First-principles data

formula & symmetry & case & method & remark & result \\
\hline
monoclinic SnWO$_5$ & Pm & biaxially strained by +1.5% in the (010) plane & r2SCAN & - & theoretical E$_g$^dir 1.833 eV \\
orthorhombic InGaAlP$_3$ & Imm2 & - & GFN1-xTB (tight binding) & - & K$_0$ 72 GPa \\
Al2 Ga1 In1 O6 & R3, No. 146 & - & PBEsol & doubtful & harmonic mean of the directional hole effective masses 1.918 m0 \\
trigonal HfZrS$_4$ & P-3m1 & biaxially strained by -1.2% in the (0001) plane & PBE+D3(BJ) & - & theoretical E$_g$^dir 1.515 eV \\
monoclinic TaNbN & Cm & biaxially strained by +0.8% in the (001) plane & PBE & - & average DOS within approximately ±0.2 eV of the Fermi level 0.390 states/eV per atom; E(ε) − E(0) 2.268 meV per atom; mean biaxial stress (tension positive) 3.428 GPa \\
trigonal Zr$_2$S$_3$Se & P3m1 & - & GFN1-xTB (tight binding) & doubtful: it relaxed to a cell whose proportions differ from the given one's by over 8% & K$_0$ 52 GPa \\
hexagonal Zn$_4$InAlO$_7$ & P6$_3$/mmc & - & SevenNet-l3i5 (machine-learned potential) & - & lowest zone-centre optic mode frequency (negative when imaginary) 26.52 cm^-1 \\
InGaS2 & R3m & - & PET-OMAD-S+D3(BJ) (machine-learned potential) & - & K$_0$ 40 GPa \\